Calculated properties

hydroxylated m-HfO2(-111) with 2.3 terminal OH, 2.3 bridging OH and 2.3 H2O per nm², surface Hf atom (bonded to 6 O, and to N of the adsorbate; 2.0 Å below the adsorbate-free surface's top heavy atom) beside intact adsorbed aniline, surface coverage 0.76 nm⁻² | PBEsol ΔSCF on r2SCAN+rVV10 geometries (remark: its lab check passed, but had no case like this; less sure for a transition metal in a compound) | Hf 4f7/2 chemical shift referenced to the substrate's own Hf 4f7/2 line 0.17 eV